Simulation summary

| formula | space group | functional | total magnetic moment per atom [μB/atom] |
|---|---|---|---|
| Al2SiO5 | Pnnm | DFT (r2SCAN) | 0.00 |
| Hf<sub>3</sub>Sc<sub>2</sub>P<sub>6</sub> | C2/m | DFT (r2SCAN) | 0.00 |
| Al<sub>4</sub>Rh<sub>5</sub>Mo<sub>31</sub> | P4/mmm | DFT (r2SCAN) | 0.00 |
| B3 AlP | - | r2SCAN+rVV10 | 0.00 |
| Th<sub>16</sub>Ni<sub>15</sub>LiN<sub>32</sub> | I4/m | DFT (r2SCAN) | 0.00 |
| Al<sub>2</sub>GaCuSi<sub>2</sub>O<sub>10</sub> | Pca2<sub>1</sub> | DFT (r2SCAN) | 0.00 |
| Pd<sub>3</sub>Mg<sub>9</sub>Sr | C2/m | DFT (r2SCAN) | 0.00 |
| ordered In<sub>0.5</sub>Ga<sub>0.25</sub>Al<sub>0.25</sub>As | I-4 | DFT (r2SCAN) | 0.00 |
| ScPd<sub>2</sub>LiTe<sub>2</sub> | I-42d | r2SCAN+rVV10 | 0.00 |
| Pb2AcBr2F5 | C2/m | DFT (r2SCAN) | 0.00 |
| HfGeO4 | C2 | DFT (r2SCAN) | 0.00 |
| V<sub>6</sub>CN | C2/c | DFT (r2SCAN) | 0.00 |
| Y7InN7 | I4/mmm | DFT (r2SCAN) | 0.00 |
| Cs2ZrSnTe4 | Pbcm | r2SCAN+rVV10 | 0.00 |
| Zn3Ga4Al3Ge3N13 | C2221 | DFT (r2SCAN) | 0.00 |
| NaLi5BeTe4 | C2/c | optB86b-vdW | 0.00 |